{"formula": "MoNi5Al4", "sg": "P4/mmm", "case": "+1.5% equibiaxial strain in (001)", "xc": "PET-OMat-S (machine-learned potential)", "mean atomic volume [Å³ per atom]": 12.3}
{"formula": "K2NaUF6", "sg": "Fm-3m", "xc": "SOGGA", "remark": "doubtful", "density of states N(E) averaged over approximately E_F ± 0.2 eV [states/eV per atom]": 0.931, "spin polarization P close to the Fermi level [%]": 94.09}